Simulation summary

According to PBEsol, tetragonal Co2NiPt [I4/mmm] has an E_f of -0.1 eV atom⁻¹.
At the r2SCAN level, monoclinic GeO3Sn [P21/c] (remark: doubtful: it includes the strain energy of another functional's geometry) shows an E_f of -1.6 eV atom⁻¹.
At the SevenNet-0 (machine-learned potential) level, orthorhombic AgGaSc [Immm] shows an E_f of -0.4 eV atom⁻¹.
According to PET-OMAD-S (machine-learned potential), orthorhombic AgAu3Pd4Pt [Imm2] has an E_f of -0.1 eV atom⁻¹.
At the HSE06 level, rhombohedral AsCuSSi [R3m] (remark: doubtful: it includes the strain energy of another functional's geometry) shows an E_f of -0.4 eV atom⁻¹.
At the WC level, hexagonal HfSiTi [P-62m] (remark: doubtful: it includes the strain energy of another functional's geometry) shows an E_f of -0.8 eV atom⁻¹.
At the WC level, Ga3Al2PAs4 [Cm] (remark: doubtful: it includes the strain energy of another functional's geometry) shows an E_f of -0.4 eV atom⁻¹.
At the PBEsol level, monoclinic NbPt6Ta2W3 [C2/m] shows an E_f of -0.4 eV atom⁻¹.
At the r2SCAN+D3(BJ)-ATM level, La2Zr2GeO9 [C2/m] shows an E_f of -3.4 eV atom⁻¹.
According to PBEsol, CoPd5Cu6Sn4 [Fmmm] has an E_f of -0.2 eV atom⁻¹.
At the PET-OMAD-S (machine-learned potential) level, tetragonal Mo5Ta4Ti [P4/mmm] shows an E_f of -0.1 eV atom⁻¹.
According to MS-PBEl, triclinic HfMo2O10Zr [P-1] (remark: doubtful: it includes the strain energy of another functional's geometry) has an E_f of -2.5 eV atom⁻¹.
According to PET-MAD-S 1.6 (machine-learned potential), tetragonal GeY [I41/amd] has an E_f of -1.0 eV atom⁻¹.
According to r2SCAN, Co2Ni3 [I4/mmm] (remark: doubtful: it includes the strain energy of another functional's geometry) has an E_f of 0.0 eV atom⁻¹.
At the PET-MAD-S 1.6+D3(BJ) (machine-learned potential) level, monoclinic Be2SSe4Zn3 [Cm] shows an E_f of -0.9 eV atom⁻¹.
According to r2SCAN+SOC, Ag2H2F5 [Immm] (remark: doubtful: it includes the strain energy of another functional's geometry) has an E_f of -1.4 eV atom⁻¹.